hybrid DFT (HSE06) predicts that an N vacancy with added O near the interface of pseudomorphic Al0.25Ga0.75N on GaN(0001) (1.0 Å into the Al0.25Ga0.75N from interface 1, the Ga face, (0001), of GaN against Al0.25Ga0.75N) (remark: one site in one model; not checked against measurements) has an energy required to remove the O atom to a free neutral atom at fixed defect charge +1 of 7.85 eV, an E_b vs. free O atom (E_F = E_V of GaN, positive when bound) of 6.91 eV, a binding energy with respect to free atomic oxygen for a mid-gap Fermi level in GaN (positive means favourable) of 7.85 eV and a binding energy with respect to free atomic oxygen for a Fermi level at the GaN conduction-band edge (positive means favourable) of 7.77 eV.
ωB97M-V/C-PCM//B3LYP-D4 predicts that the aqueous reaction H2O2 + Sn(OH)3(NHSnF3) → SnF3(OOH) + Sn(OH)3(NH2) (undissociated molecules at 1 mol/L in pure water, no explicit solvent) (remark: checked against only a few measurements) has a ΔG_rxn at 25 °C of 25.7 kJ mol⁻¹.
PBEsol ΔSCF on r2SCAN+rVV10 geometries gives an F atom (bonded to H, and to Si of the surface) of intact adsorbed HF on clean (10-10) surface of β-Si3N4 (coverage 0.76 × 10¹⁴ cm⁻²) (remark: not checked against measurements; at best metastable, as a reacted form is lower; less sure, as electrons probably drifted into a level that the hole pulls down) a F 1s BE shift (reference: F attached to H in HF vapor) of 1.38 eV.
hybrid DFT (HSE06) predicts that Rh on Ge's site in rutile GeO2 in P42/mnm (charge 0, spin 1/2, about D2h symmetry, nucleus: Ge with 6 O at 1.88 to 1.91 Å, 3.44 Å from the atom with the most spin, mean of 4 alike) (remark: the isotropic part lacks core polarization) has a ⁷³Ge isotropic HF parameter a of 0.53 MHz and a ⁷³Ge axial hyperfine parameter b (defined by A∥ = a + 2b) of -0.04 MHz.
RPBE//rev-vdW-DF2 gives the reaction TiO(CH3CH(CH3)O)2* → Ti(CH3CH(CH3)O)2* + O* on N/Ti-terminated TiN(100) an activation barrier relative to the adsorbed reactant of 2.20 eV.
transition-state theory on rev-vdW-DF2//r2SCAN+rVV10 gives the reaction O-H* + Si2Cl6 → O-Si(SiCl3)Cl2* + HCl (first ligand exchange; SiCl3 = trichlorosilyl) on OH-terminated 4H-SiC(0001) with one OH per surface Si (A_cell = 0.98 nm²) (remark: r2SCAN+rVV10 missed its lab check on barriers; on the hexagonally stacked one of this polytype's two terraces) a base-10 logarithm of the forward reaction rate (s⁻¹ per vacant site) for the gaseous reactant at 1 Torr and 100 °C of -17.0, a base-10 logarithm of the forward reaction rate (s⁻¹ per vacant site) for the gaseous reactant at 1 Torr and 200 °C of -13.6, a base-10 logarithm of the forward reaction rate (s⁻¹ per vacant site) for the gaseous reactant at 1 Torr and 300 °C of -11.4, a base-10 logarithm of the forward reaction rate (s⁻¹ per vacant site) for the gaseous reactant at 1 Torr and 400 °C of -9.7, a lg(k/s⁻¹) for passage over the barrier from the adsorbed state at 100 °C of -10.3 and a lg(k/s⁻¹) for passage over the barrier from the adsorbed state at 200 °C of -5.7.
HSE06 on r2SCAN+rVV10 geometries gives tetragonal (P42/nmc) HfO2 with S on 3.12% of the anion sites (stress-free, Hf32O62S2 cell) (remark: the same calculation in r2SCAN+rVV10 missed its lab check; the tetragonal cell is distorted, and is tetragonal only on average) an energy difference from the polar Pca2_1 phase, E − E(Pca2_1) of 48.7 meV per formula unit.
B3LYP-D4/C-PCM with no outer waters gives Ti(C3H2O4)(H2O)4⁺ (aq) (octahedral, doublet, ligand bound by 2 carboxyl O; ligand, in any protonation state: malonate) a shortest Ti–O(carboxyl) bond length of 1.930 Å, a maximum bond length d(Ti–O) to the ligand's carboxyl oxygen of 1.995 Å, a length of the shortest Ti–OH₂ bond of 2.085 Å and a Ti–H2O bond length (max) of 2.138 Å.
DFT (r2SCAN) gives an O atom (bonded to 1 In and 2 Ga; 2.70 Å from the defect) at interstitial H (charge -1; as H on metal; nearest metals Ga at 1.5 Å, In at 2.5 Å, Ga at 2.6 Å, Ga at 3.1 Å and In at 3.4 Å) in amorphous In-Ga oxide (In:Ga = 2:1) (remark: such values missed their lab check; a learned potential made the glass; usually not the lowest form at this charge; includes a lasting rearrangement of the glass) a C_Q (e²qQ/h) of ¹⁷O of 6.24 MHz and an EFG asymmetry parameter η of 0.12.
r2SCAN + transition-state theory gives H_i defect in amorphous In-Zn oxide, cation ratio In:Zn = 1:2 (averaged across samples) (remark: a learned potential made the glass; the activation energy is too high, to judge by measurements) a lg(D / cm² s⁻¹) at 100 °C, Fermi level at E_C, with trapping at charge -1 of -16.8, a lg(D / cm² s⁻¹) at 200 °C, Fermi level at E_C, with trapping at charge -1 of -13.5, a lg(D / cm² s⁻¹) at 300 °C, Fermi level at E_C, with trapping at charge -1 of -11.4 and a lg(D / cm² s⁻¹) at 400 °C, Fermi level at E_C, with trapping at charge -1 of -9.9.
DFT (r2SCAN) gives the 24 Zn atoms in amorphous In-Zn oxide (In:Zn = 2:1) (defect-free, quenched sample 4) (remark: not checked against measurements; a learned potential made the glass) a standard deviation of the initial-state Zn 1s core-level shift across atoms of 0.23 eV, a minimum initial-state ΔBE(Zn 1s) referenced to the average BE of -0.50 eV and a maximum initial-state Zn 1s binding-energy shift relative to the mean over these atoms of 0.34 eV.
r2SCAN-D4//ωB97X-D3(BJ) gives the gas-phase reaction of IrH(CO)3 with Si2H6 giving the oxidative-addition product IrH(SiH3)2(CO)3 (remark: the same calculation in ωB97M-V missed its lab check on activation energies) a singlet TS enthalpy relative to isolated reactants (T = 298 K) of 7.0 kJ mol⁻¹.
r2SCAN+rVV10 predicts that single Cs atom on freestanding 1T-PtS2 monolayer with two S vacancies at nearest sites on opposite faces (at the saddle point for penetration through the sheet) has a structural deformation energy of the sheet of 4.69 eV.
r2SCAN+rVV10 gives zinc blende Zn0.67Mg0.33O doped with 4.17% Sr on the cation sites (σ = 0, single SQS configuration, Zn30Mg16Sr2O48) (remark: not checked against measurements) a lattice parameter a of 4.578 Å.
rev-vdW-DF2//r2SCAN+rVV10 gives the ligand transfer F* + BBr3 → Br* + BFBr2, which hands Br to a top Al atom (originally bonded to 4 F and 2 O) on AlOF in amorphous form (1.39 nm² slab cell) (remark: not checked against measurements; one site of one small amorphous model; the starting site has a lower form) an E_ads before reaction (negative = bound) of -0.37 eV, a reaction energy at infinite separation of both reactants and products of -0.28 eV and a reaction energy with products still adsorbed, relative to the separated reactants of 0.21 eV.
ωB97X-D3(BJ) predicts that the exit-channel complex of the protolysis W(CH3O)2F4(g) + CH3OH(g) → W(CH3O)3F3(g) + HF(g) (spin multiplicity 1) has a W-F bond length (bond that breaks during the reaction) of 3.86 Å, a bond order (Mayer) of the W–F bond broken on going from reactants to products of 0.03, a H-O bond length (bond that breaks during the reaction) of 3.30 Å, a bond order (Mayer) of the H–O bond broken on going from reactants to products of 0.00, a W-O bond distance (bond that forms during the reaction) of 1.84 Å and a bond order (Mayer) of the W–O bond formed on going from reactants to products of 1.25.
optB88-vdW//rev-vdW-DF2 predicts that H2O2/Ir(111) with 3.1 acac nm⁻² preadsorbed (1.61 nm² cell, acac: acetylacetonate) (remark: the same calculation in rev-vdW-DF2 missed its lab check on clean surfaces; the layer has a lower arrangement that the search missed; the search may have missed a lower arrangement of the layer; the clean surface's cell may differ in width; it binds differently on the clean surface) has a change in adsorption energy relative to the clean surface (positive = weaker binding) of 0.15 eV.
HSE06 on r2SCAN geometries gives Zn2SnO4 (P4122) with 6.25% of the Zn sites occupied by Sb (1.5×10²¹ cm⁻³) (neutral dopant in a periodic supercell, site coordinated by 4 O, undoped r2SCAN lattice parameters, site symmetry 2, without SOC) (remark: this method missed its lab check; the Fermi level is uncertain) a height of the Fermi level above the valence band top of 4.614 eV and an increase in the optical absorption threshold energy of 1.387 eV.
HSE06 on r2SCAN geometries predicts that an In atom (bonded to 6 O; 3.92 Å from the defect) at an O vacancy with one H 2.4 Å away (charge -1; as H on metal; the missing O was bonded to 2 In, 1 Ga and 1 Zn; the metals nearest to the vacant site are In at 1.5 Å, In at 1.8 Å, Zn at 2.6 Å, Ga at 2.9 Å and Zn at 3.7 Å) in amorphous In-Ga-Zn oxide (In:Ga:Zn = 5:1:3) (remark: such values missed their lab check, which had only other elements; a learned potential made the glass; it may ionize in a larger cell; metals trap two of the electrons, and in HSE06 such forms are almost never as stable as charge +1) has a C_Q (e²qQ/h) of ¹¹⁵In of 122 MHz.
ωB97X-D3(BJ) gives the reactant complex of the gas-phase abstraction Rh(EtCp)(cod) + CH3 → Rh(cyclo[C(CH2CH2)CHCHCHCH])(cod) + CH4 (doublet; cod: 1,5-cyclooctadiene) an entropy minus the summed entropies of the isolated reactants, all at 1 bar and 298 K of -95.8 J/(mol K), a net Hirshfeld charge on the first reactant moiety of -0.02 e and a fragment spin population of reactant 1 of 0.04.
ωB97M-V/SMD//B3LYP-D4 predicts that H3PO4-mediated Al–N bond scission in the AlN model cluster Al(OH)2(H2O)-NH2 in water (plus 3 explicit H2O, etchant conc. 1 M, route beginning with attachment of the incoming group to the metal) (remark: this method missed its lab check; the metal has fewer neighbors than in many solids, so may react far more easily than its film; the metal may hold too few waters; ωB97M-V's barriers on metals are below measured ones) has an effective activation Gibbs energy at 25 °C (maximum rise above the lowest preceding minimum, reactants included) of 43.4 kJ mol⁻¹ and a log10 of the pseudo-first-order Eyring rate constant per bond in s⁻¹ at 25 °C and 1 mol/L etchant of 5.2.
HSE06 on r2SCAN geometries gives an In atom (bonded to 6 O at 2.17 to 2.28 Å) in In-Ga-Zn oxide (amorphous, 2:3:1 metal atomic ratio) (pristine, quenched model 8) (remark: such values missed their lab check, which had only other elements; a learned potential made the glass; the sign means little, as η is near 1) a C_Q (e²qQ/h) of ¹¹⁵In of 89 MHz.
DFT (r2SCAN) gives interstitial O near the interface of orthorhombic Hf0.5Zr0.5O2(100) on amorphous SiO2 (4.8 Å into the amorphous SiO2 from interface 1, bonded to 2 Si at charge 0, bonded to 2 Si at charge -2, Fermi level at the VBM of orthorhombic Hf0.5Zr0.5O2, against O2 molecules) (remark: one site in one model; the defect moves or rebonds away from this site; its depth differs with its charge; not checked against measurements) a defect formation energy in charge state -1 of 4.08 eV and a defect formation energy in charge state -2 of 6.44 eV.
ωB97M-V/C-PCM//B3LYP-D4 gives Si-C scission of SiF3-CH2F by HF2⁻ in water, modelling a low-k film before or after plasma exposure (explicit solvation by 3 further H2O, 1 mol dm⁻³ etchant, by an associative mechanism) (remark: this method missed its lab check; the change with temperature is unreliable) a log10 of the pseudo-first-order Eyring rate constant per bond in s⁻¹ at 80 °C and 1 mol/L etchant of -1.6.